{"formula": "HfSnO2", "sg": "P321, No. 150", "xc": "PBEsol", "ρ_calc [g/cc]": 8.643, "average nearest-neighbour interatomic distance [Å]": 2.091, "lattice parameter a [Å]": 5.373, "cell length c [Å]": 7.590, "mean first-shell distance ⟨R⟩ for the Sn site [Å]": 2.547}
{"formula": "BAlSb2", "sg": "R3m, No. 160", "xc": "PBE", "ρ_calc [g/cc]": 4.838, "average nearest-neighbour interatomic distance [Å]": 2.405, "lattice parameter a [Å]": 4.048, "cell length c [Å]": 20.41, "average distance from the B site to its 4 nearest neighbors [Å]": 2.405}
{"formula": "zincblende AgI", "case": "started as zinc blende", "xc": "PBEsol", "ρ_calc [g/cc]": 5.815, "average nearest-neighbour interatomic distance [Å]": 2.792, "lattice parameter a [Å]": 6.448, "smallest separation between any silver atom and another atom [Å]": 2.792, "expt.": "density = 5.67 g/cm³ (sphalerite), a = 6.495 Å (miersite, sphalerite type, 298 K, X-ray diffraction)"}
{"formula": "Ba2Ta2O7", "sg": "Fd-3m, No. 227", "xc": "PBE", "ρ_calc [g/cc]": 7.531, "average nearest-neighbour interatomic distance [Å]": 2.129, "lattice parameter a [Å]": 10.97, "average distance from the Ba site to its 2 nearest neighbors [Å]": 2.375}
{"formula": "ZrGeO4", "sg": "P-4m2, No. 115", "xc": "LDA", "ρ_calc [g/cc]": 6.151, "average nearest-neighbour interatomic distance [Å]": 1.938, "lattice parameter a [Å]": 3.407, "cell length c [Å]": 5.298, "average distance from the Ge site to its 4 nearest neighbors [Å]": 1.906}
{"formula": "AlGa3Sb4", "sg": "P-43m", "case": "-2.4% biaxial strain in the (110) plane", "xc": "PBE", "ρ_calc [g/cc]": 5.165, "average nearest-neighbour interatomic distance [Å]": 2.649, "shortest Sb–neighbor distance in the first coordination shell [Å]": 2.648, "largest Sb–ligand distance in the first coordination shell [Å]": 2.680, "strain perpendicular to the (110) plane [%]": 1.529}
{"formula": "HfSnSe4", "sg": "P2/m, No. 10", "xc": "PBE+D3(BJ)", "ρ_calc [g/cc]": 6.744, "average nearest-neighbour interatomic distance [Å]": 2.687, "lattice parameter a [Å]": 6.025, "cell length b [Å]": 3.759, "cell length c [Å]": 6.668, "lattice parameter β (conventional cell) [degrees]": 91.65}
{"formula": "zincblende BeSe", "sg": "F-43m, No. 216", "xc": "PBEsol", "ρ_calc [g/cc]": 4.315, "average nearest-neighbour interatomic distance [Å]": 2.224, "lattice parameter a [Å]": 5.135, "average distance from the Se site to its 4 nearest neighbors [Å]": 2.224, "expt.": "density = 4.315 g/cm³ (sphalerite), a = 5.13 Å (sphalerite)"}
{"formula": "RuFe3C4", "sg": "R3", "xc": "PBEsol", "ρ_calc [g/cc]": 7.517, "average nearest-neighbour interatomic distance [Å]": 1.884, "lattice parameter a [Å]": 5.875, "cell length c [Å]": 7.020, "average distance from the C site to its 13 nearest neighbors [Å]": 2.439}
{"formula": "Mg6S4SeTe", "sg": "P3m1, No. 156", "xc": "PBEsol", "ρ_calc [g/cc]": 2.691, "average nearest-neighbour interatomic distance [Å]": 2.482, "lattice parameter a [Å]": 4.124, "cell length c [Å]": 20.14, "average distance from the Mg site to its 4 nearest neighbors [Å]": 2.528}
{"formula": "TaNbSi", "sg": "P3m1, No. 156", "xc": "PBE", "ρ_calc [g/cc]": 9.428, "average nearest-neighbour interatomic distance [Å]": 2.556, "lattice parameter a [Å]": 3.358, "cell length c [Å]": 5.444, "average distance from the Si site to its 6 nearest neighbors [Å]": 2.558}
{"formula": "GeF2", "sg": "P41212, No. 92", "xc": "PBEsol", "ρ_calc [g/cc]": 3.854, "average nearest-neighbour interatomic distance [Å]": 1.892, "lattice parameter a [Å]": 4.909, "cell length c [Å]": 7.911, "average distance from the Ge site to its 4 nearest neighbors [Å]": 2.060, "expt.": "GeF2 (orthorhombic, P212121): density = 3.64 g/cm³ (298 K)"}